{"formula": "Ni(SO4)2", "sg": "C2/m", "xc": "r2SCAN+U+rVV10", "net moment [μB per atom]": 0.00}
{"formula": "BaCrS2", "sg": "P4/nmm", "xc": "DFT-r2SCAN", "net moment [μB per atom]": 0.00}
{"formula": "Ti3AuN", "sg": "Pm-3m", "xc": "DFT-r2SCAN", "net moment [μB per atom]": 0.23}
{"formula": "Ni6RuCu", "sg": "P4/mmm", "xc": "DFT-r2SCAN", "net moment [μB per atom]": 0.74}
{"formula": "Ni5Ga2Sb", "sg": "I4/mmm", "xc": "DFT-r2SCAN", "net moment [μB per atom]": 0.05}
{"formula": "MnFeRhSi", "sg": "F-43m", "xc": "DFT-r2SCAN", "net moment [μB per atom]": 0.00}
{"formula": "K2Mn3Se4", "sg": "Ibam", "xc": "r2SCAN+rVV10", "net moment [μB per atom]": 0.00}
{"formula": "Ti6CrRu5", "sg": "Immm", "xc": "DFT-r2SCAN", "net moment [μB per atom]": 0.11}
{"formula": "Cu3S2Cl2", "sg": "P2/m", "xc": "DFT-r2SCAN", "net moment [μB per atom]": 0.00}
{"formula": "C5H8Cl3MnNO", "sg": "P21/c", "xc": "r2SCAN+rVV10", "net moment [μB per atom]": 0.00}
{"formula": "Ag3SiCl2F6", "sg": "C2/m", "xc": "DFT-r2SCAN", "net moment [μB per atom]": 0.08}
{"formula": "Ti2RhIr", "sg": "Fm-3m", "xc": "DFT-r2SCAN", "net moment [μB per atom]": 0.00}
{"formula": "MnIr6In5", "sg": "Cmmm", "xc": "DFT-r2SCAN", "net moment [μB per atom]": 0.40}
{"formula": "fairfieldite (Ca2Mn(PO4)2·2H2O)", "xc": "r2SCAN+U", "net moment [μB per atom]": 0.00}
{"formula": "ordered Ba0.625Sr0.125Ca0.25", "sg": "Cmcm", "xc": "DFT-r2SCAN", "net moment [μB per atom]": 0.00}
{"formula": "TiCo3Ir2Al2", "sg": "P-4m2", "xc": "DFT-r2SCAN", "net moment [μB per atom]": 0.59}
{"formula": "C14 Laves phase ThMn2", "sg": "P6_3/mmc", "xc": "DFT-r2SCAN", "net moment [μB per atom]": 0.05}
{"formula": "Ba4GeBi", "sg": "C2/c", "xc": "DFT-r2SCAN", "net moment [μB per atom]": 0.15}
{"formula": "Zr5Co2Ge", "sg": "I4/mcm", "xc": "DFT-r2SCAN", "net moment [μB per atom]": 0.00}
{"formula": "CsCuAlF6", "sg": "Imma", "xc": "r2SCAN+U", "net moment [μB per atom]": 0.00}
{"formula": "HfTiSn", "sg": "P6_3/mmc", "xc": "DFT-r2SCAN", "net moment [μB per atom]": 0.00}
{"formula": "Tl2CuSnS4", "sg": "I-4", "xc": "r2SCAN+rVV10", "net moment [μB per atom]": 0.00}
{"formula": "C8H8Cl2CoN4S2", "sg": "C2/c", "xc": "r2SCAN+rVV10", "net moment [μB per atom]": 0.12}
{"formula": "Rb2LiVF6", "sg": "Fm-3m", "xc": "r2SCAN+U", "net moment [μB per atom]": 0.20}